First-principles data

- PaCe$_2$O$_6$ (P$\bar{3}$m1): r2SCAN ω$_p$ 0.38 eV, Fermi velocity v$_F$ (rms) 0.35 ×10⁵ m/s, ρ·λ 128 ×10⁻¹⁶ Ω m², lowest free-carrier plasma energy 0.16 eV, Drude plasma energy (maximum over directions) 0.45 eV, figure of merit ρλ along the optimal transport axis 90.6 ×10⁻¹⁶ Ω m²
- Au$_5$AgPd$_6$ (Cmmm): r2SCAN ω$_p$ 5.41 eV, Fermi velocity v$_F$ (rms) 5.52 ×10⁵ m/s, ρ·λ 11.5 ×10⁻¹⁶ Ω m², lowest free-carrier plasma energy 5.17 eV, Drude plasma energy (maximum over directions) 5.66 eV, figure of merit ρλ along the optimal transport axis 11.2 ×10⁻¹⁶ Ω m²
- AlPt$_2$Sr$_2$ (Immm): r2SCAN ω$_p$ 3.90 eV, Fermi velocity v$_F$ (rms) 6.03 ×10⁵ m/s, ρ·λ 22.0 ×10⁻¹⁶ Ω m², lowest free-carrier plasma energy 2.06 eV, Drude plasma energy (maximum over directions) 5.52 eV, figure of merit ρλ along the optimal transport axis 12.3 ×10⁻¹⁶ Ω m²
- Al$_2$Ag$_9$Ba$_3$ (Immm): r2SCAN ω$_p$ 3.50 eV, Fermi velocity v$_F$ (rms) 4.99 ×10⁵ m/s, ρ·λ 22.0 ×10⁻¹⁶ Ω m², lowest free-carrier plasma energy 2.56 eV, Drude plasma energy (maximum over directions) 4.16 eV, figure of merit ρλ along the optimal transport axis 16.5 ×10⁻¹⁶ Ω m²
- MgPdPt4As (P4/mmm): r2SCAN ω$_p$ 4.53 eV, Fermi velocity v$_F$ (rms) 6.32 ×10⁵ m/s, ρ·λ 16.7 ×10⁻¹⁶ Ω m², lowest free-carrier plasma energy 4.34 eV, Drude plasma energy (maximum over directions) 4.62 eV, figure of merit ρλ along the optimal transport axis 16.1 ×10⁻¹⁶ Ω m²
- Y4BS3 (Cmmm): r2SCAN ω$_p$ 3.64 eV, Fermi velocity v$_F$ (rms) 6.66 ×10⁵ m/s, ρ·λ 25.2 ×10⁻¹⁶ Ω m², lowest free-carrier plasma energy 3.55 eV, Drude plasma energy (maximum over directions) 3.75 eV, figure of merit ρλ along the optimal transport axis 23.7 ×10⁻¹⁶ Ω m²
- Ni$_4$YbP$_2$ (P4$_2$/mnm): r2SCAN ω$_p$ 3.09 eV, Fermi velocity v$_F$ (rms) 2.38 ×10⁵ m/s, ρ·λ 13.7 ×10⁻¹⁶ Ω m², lowest free-carrier plasma energy 2.87 eV, Drude plasma energy (maximum over directions) 3.49 eV, figure of merit ρλ along the optimal transport axis 11.6 ×10⁻¹⁶ Ω m²
- BiPtLa$_3$ (Pnma): r2SCAN+rVV10 ω$_p$ 1.22 eV, Fermi velocity v$_F$ (rms) 1.59 ×10⁵ m/s, ρ·λ 57.8 ×10⁻¹⁶ Ω m², lowest free-carrier plasma energy 1.05 eV, Drude plasma energy (maximum over directions) 1.35 eV, figure of merit ρλ along the optimal transport axis 47.6 ×10⁻¹⁶ Ω m²